Calculated properties

We ran PET-MAD-S 1.6+D3(BJ) (machine-learned potential) on zinc-blende AlP (F-43m) (+1.5% shear strain between [001] and [110]) and found that its mean lattice thermal conductivity at 300 K is 122.8 W/(m K) and its mean lattice thermal conductivity at 300 K with a single isotope of each element is 122.8 W/(m K). Experimentally, unstrained AlP (cubic, F-43m) has a thermal conductivity of 92 W/(m K).

We ran GGA-PBEsol on AgAlCuZr (#99) and found that its formation energy is -0.21 eV/atom.

We ran GGA-PBE on Mo2NbW (#225) and found that its formation energy is -0.11 eV/atom.

We ran GGA-PBE on zinc-blende CdS (-2.25% biaxial strain in the (111) plane, other dimensions held) and found that its hole mass (harmonic mean over directions) is 0.303 m_e, its energy relative to the unstrained cell is 11.49 meV/atom and its mean in-plane stress, positive in tension is -3.099 GPa. In the lab, unstrained CdS (phase not stated) shows a hole mass of 0.8 m_e (weighted average).

When SiSn (P-6m2) is calculated with LDA (VWN), the theoretical band gap is 0.00 eV.

When CdTe (Cmc21) is calculated with GGA-PBEsol, the lattice constant a is 4.588 Å, the lattice constant b is 7.938 Å, the lattice constant c is 7.521 Å, the density is 5.820 g/cm³, the mean distance to the nearest neighbour is 2.811 Å and the mean distance from Te to its 4 nearest neighbours is 2.812 Å. When CdTe (F-43m) is measured, the density is 5.85 g/cm³ (300 K).

When CdGeLa (#186) is calculated with GGA-PBE, the density of states within about 0.2 eV of the Fermi level is 0.802 states/eV per atom.

When rock-salt SbSc (#225) is calculated with PET-OMAD-S (machine-learned potential), the bulk modulus is 68 GPa. Measurements on it find a bulk modulus of 58 GPa.

When fcc Cu (+2.25% biaxial strain in the (001) plane) is calculated with r²SCAN, the resistivity times mean free path, ρλ (in the basal plane) is 6.596 10⁻¹⁶ Ω m², the resistivity times mean free path, ρλ (along c) is 6.726 10⁻¹⁶ Ω m², the energy relative to the unstrained cell is 3.286 meV/atom and the mean in-plane stress, positive in tension is 1.975 GPa.

When C2TaZr (#123) (1 + 1 superlattice) is calculated with AM05 (remark: doubtful), the density of states within about 0.4 eV of the Fermi level is 0.278 states/eV per atom.

We ran r²SCAN on hcp Mg (#194) and found that its density of states within about 0.2 eV of the Fermi level is 0.388 states/eV per atom, its Drude plasma energy (mean over directions) is 7.375 eV, its Drude plasma energy (in the basal plane) is 7.195 eV, its Drude plasma energy (along c) is 7.723 eV, its resistivity times mean free path, ρλ (mean over directions) is 10.53 10⁻¹⁶ Ω m² and its resistivity times mean free path, ρλ (in the basal plane) is 10.92 10⁻¹⁶ Ω m².

When D022 NbPd3 (I4/mmm) (+3.6% shear strain between [001] and [110]) is calculated with BLYP, the density of states within about 0.2 eV of the Fermi level is 0.499 states/eV per atom and the mean Fermi velocity is 4.546 10⁵ m/s.